CoCu3 (Cmmm) by PBEsol => total magnetic moment per atom 0.36 Bohr magnetons per atom
IrPt (Pm-3m), on the lattice of CoPt by PW91 => calculated E_gap 0.00 eV